Computed values

gas-phase dissociation PCl2(NEt2)⁻ → PCl2⁻ + NEt2; ωB97M-V//ωB97X-D3(BJ) (remark: not checked against measurements); dissociation energy at 0 K: 2.28 eV
Ruddlesden-Popper phase Ca₃Zr₂O₇, (001) film at 0% biaxial strain, space group Cmc21; r2SCAN+rVV10 (remark: not checked against measurements); strain energy relative to the stress-free cell: 32.2 meV per formula unit; mean in-plane stress (positive if tensile): -0.1 GPa